Calculated properties

Hf2IrO8Ta (No. 35) was studied in GGA-PBEsol (remark: doubtful), where its CBM effective mass equals 0.62 m_0.

Within GGA-PBEsol, Ba3SSe2 (No. 71) (remark: doubtful) is found to have a CBM effective mass of 0.41 m_0.